Simulation summary

r²SCAN+rVV10 run on otherwise uncovered (110) surface of GaP, reaction In(CH3)2* → InCH3* + CH3(g) (desorption of a radical) at a surface P atom, surface cell area 1.25 nm² finished: d(In–C) before cleavage = 2.16 Å